{"compound": "Zn2Ir4FeHf", "space_group": "P4/mmm", "method": "r²SCAN", "shear modulus μ [GPa]": 104, "E-modulus [GPa]": 272, "negative ratio of transverse to axial strain": 0.31, "ρ [g cm⁻³]": 16.3, "bulk modulus of elasticity [GPa]": 239, "elastic anisotropy (universal index)": 0.59}
{"compound": "V2TiLiO6", "space_group": "P1", "method": "r²SCAN+U", "net spin moment [μB/atom]": 0.30}
{"compound": "Ga4RhLaGe2", "space_group": "P4/mmm", "method": "r²SCAN", "average volume per atom [Å³ per atom]": 19.0}
{"compound": "Al4Ag3MgSr2", "space_group": "P-4m2", "method": "r²SCAN", "average volume per atom [Å³ per atom]": 22.6}
{"compound": "La12Ni6Te", "space_group": "Im-3", "method": "r²SCAN", "CIELAB lightness L*": 78, "CIELAB red-green coordinate a*": 1, "CIE b*": 4, "chroma (C*ab)": 4}
{"compound": "Zn2Pt2Ni5", "space_group": "P-1", "method": "r²SCAN", "average volume per atom [Å³ per atom]": 12.2}
{"compound": "Rb6Br5F", "space_group": "C2/m", "method": "r²SCAN+rVV10", "average volume per atom [Å³ per atom]": 36.6}
{"compound": "AlGa2Mg2", "space_group": "P4/mbm", "method": "r²SCAN", "N(EF) [per eV per atom]": 0.34}